DFT results

crystal & space group & case & theory & result \\
\hline
CsSrSbO3 & P213, cubic & temperature: 300 & DFT (r2SCAN) & c-axis κ_lat at 300 K from first-principles Boltzmann transport (r²SCAN) 0.50 W m⁻¹ K⁻¹ \\
LiFe2CrV2O8 & C2221, orthorhombic & - & r2SCAN+U & elastic shear modulus 68 GPa; Young's modulus E 181 GPa \\
ordered ScTe0.5S0.5 & P63/mmc, hexagonal & - & DFT (r2SCAN) & ρ 4.93 g cm⁻³; energy relative to competing phases -26 meV/atom; cohesive energy 5.08 eV/atom; density of states at the Fermi level 0.31 per eV per atom \\
copper iron rhodium oxide Cu2FeRhO4 & P2/m, monoclinic & - & r2SCAN+U & magnetic moment per atom 0.00 μ_B/atom \\
scandium magnesium boride ScMg3B8 & Fmmm, orthorhombic & - & DFT (r2SCAN) & elastic shear modulus 144 GPa; Young's modulus E 334 GPa \\
lutetium borate & R-3c, rhombohedral & temperature: 300 & Boltzmann equation in PET-MAD, on a structure that the potential relaxed and DFT didn't & coherence fraction κ_C/κ_L at 300 K (MLIP, BTE) 4.04 %; 4ph share of the total scattering rate of heat-carrying phonons at 300 K (phonon BTE with an ML potential) 6.7 %; thermal-conductivity-weighted median phonon mean free path at 300 K from the BTE with a machine-learning interatomic potential 28.7 nm; κ_L along a at 300 K (MLIP, BTE) 6.75 W m⁻¹ K⁻¹; κ_lat along the b axis at 300 K from the phonon Boltzmann equation with a machine-learned potential 6.75 W m⁻¹ K⁻¹; MLIP-based BTE lattice thermal conductivity along c at 300 K 7.88 W m⁻¹ K⁻¹ \\
ordered Mg0.5Cd0.5Sb2 & F222, orthorhombic & temperature: 300 & r2SCAN+rVV10 & maximum directional lattice thermal conductivity at 300 K from the Boltzmann transport equation with r2SCAN 2.93 W m⁻¹ K⁻¹; direction-averaged phonon thermal conductivity of the isotopically pure crystal at 300 K from the Boltzmann transport equation with r2SCAN 2.36 W m⁻¹ K⁻¹; four-phonon scattering fraction for heat-carrying modes at 300 K from the Boltzmann transport equation with r2SCAN 14.0 %; phonon mean free path at 50% cumulative lattice thermal conductivity at 300 K (BTE, r2SCAN) 46.0 nm; BTE-calculated LTC along the a axis at 300 K using r2SCAN 2.43 W m⁻¹ K⁻¹; b-axis lattice thermal conductivity at 300 K from the Boltzmann transport equation with r2SCAN 1.67 W m⁻¹ K⁻¹ \\
tristrontium tungstate & P21/c, monoclinic & temperature: 300 & DFT (r2SCAN) & maximum directional lattice thermal conductivity at 300 K from the Boltzmann transport equation with r2SCAN 1.57 W m⁻¹ K⁻¹; direction-averaged phonon thermal conductivity of the isotopically pure crystal at 300 K from the Boltzmann transport equation with r2SCAN 1.46 W m⁻¹ K⁻¹; four-phonon scattering fraction for heat-carrying modes at 300 K from the Boltzmann transport equation with r2SCAN 8.1 %; phonon mean free path at 50% cumulative lattice thermal conductivity at 300 K (BTE, r2SCAN) 15.6 nm; BTE-calculated LTC along the a axis at 300 K using r2SCAN 1.38 W m⁻¹ K⁻¹; b-axis lattice thermal conductivity at 300 K from the Boltzmann transport equation with r2SCAN 1.45 W m⁻¹ K⁻¹ \\